Computed values

Calculations on a freestanding anatase-phase (I41/amd) TiO2 nanosheet with (100) faces and 12 cation layers (no adsorbates) with one-shot HSE06 on r2SCAN+rVV10 orbitals and geometries (remark: not checked against measurements; the k-mesh can miss a band edge) yield an ionisation energy on the higher-vacuum-level side of 8.07 eV and an IE (lower-E_vac face) of 8.05 eV. Calculations on rutile-phase TiO2 containing 2 Y in place of Ti and 1 vacant O site per 8 formula units (film orientation: (101), in-plane lattice: clamped to MoO2, space group: P1, configuration: lowest in energy found, axes: ideal rutile cell) with PBEsol on r2SCAN+rVV10 geometries (remark: not checked against measurements) yield a mean Born effective charge Z*aa of Ti of 5.01 e, a mean Born effective charge Z*bb of Ti of 5.26 e, a mean titanium Born dynamical charge along c of 5.90 e, a mean Born effective charge Z*aa of Y of 3.96 e, a mean Born effective charge Z*bb of Y of 4.13 e and a mean yttrium Born dynamical charge along c of 4.75 e. With harmonic transition-state theory on RPBE//rev-vdW-DF2, we obtain for the reaction star-C4* → CCC* + C* on Mo(110) (star-C4: three bare carbon atoms around a fourth) a log10 k_fwd (s⁻¹) at 200 °C of 10.1, a log10 k_fwd (s⁻¹) at 300 °C of 10.7, a log10 k_fwd (s⁻¹) at 400 °C of 11.1 and a lg(k_rev/s⁻¹) at 300 °C, site-normalised, unit coverages of -2.2. Calculations on Re on Ti's site in TiSi2 in Fddd (with a the shortest axis and c the longest) with PBEsol + defect scattering theory (remark: not checked against measurements) yield a direction-averaged residual resistivity per atomic percent in the dilute limit of 11.8 μΩ cm per at.%.